Simulation summary

hydroxylated (-111) face of monoclinic-phase ZrO2 bearing 4.5 bridging OH groups per square nanometer, surface Zr atom (bonded to 6 O, and to 2 O of the adsorbate; 1.1 Å below the adsorbate-free surface's top heavy atom) beside reacted acetylacetone (enol) (split into C5H7O2 (on Zr) and H (on O)), θ = 0.75 nm⁻²; r2SCAN+rVV10 (remark: other products may be lower); shortest bond length Zr-O: 2.13 Å; longest bond length Zr-O: 2.23 Å; shortest bond length Zr-O (to the adsorbate): 2.20 Å; longest bond length Zr-O (to the adsorbate): 2.71 Å